HSE gives RbTlPuCl6 (rubidium thallium plutonium chloride) (P-31c) a calculated least direct gap of 2.27 eV.